Simulation summary

delta-TiH2, (110) facet, 7.7 Å slab | DFT (r2SCAN) | z_max − z_min of the slab's atomic positions 6.383 angstrom | shortest interatomic distance 1.787 angstrom